DFT results

Compound & Symmetry & Case & Functional & Remark & Result \\
\hline
GaN & P63mc & N vacancy at the threading mixed (a+c) dislocation, Burgers vector 1/3⟨11-23⟩, line along [0001], glide plane (1-100), lowest core structure found, one defect per 10.4 Å of line & r2SCAN meta-GGA & not checked against measurements & (+1/-1) transition level above the bulk valence band maximum for the defect at the dislocation core 1.90 eV \\
cubic SiC & F-43m & C vacancy at the C-core Lomer dislocation, Burgers vector 1/2⟨110⟩, line along ⟨110⟩, glide plane (001), core structure: 5/7 ring, one defect per 12.3 Å of line & HSE06 on r²SCAN geometries & not checked against measurements; the crystal between the cell's cores is strongly sheared & (+1/0) transition level above the bulk valence band maximum for the defect in bulk material 1.82 eV \\
GaAs & F-43m & S on As's site at the perfect screw dislocation, Burgers vector 1/2⟨110⟩, line along ⟨110⟩, core structure: glide set, reconstructed with a double period, one defect per 16.0 Å of line & r2SCAN meta-GGA & not checked against measurements & (+1/-1) transition level above the bulk valence band maximum for the defect at the dislocation core 0.40 eV \\
Si & Fd-3m & interstitial K at the Lomer edge dislocation, Burgers vector 1/2⟨110⟩, line along ⟨110⟩, glide plane (001), core structure: 5/7 ring, one defect per 15.4 Å of line & r2SCAN meta-GGA & not checked against measurements; the crystal between the cell's cores is strongly sheared & (+1/-1) transition level above the bulk valence band maximum for the defect in bulk material 0.56 eV \\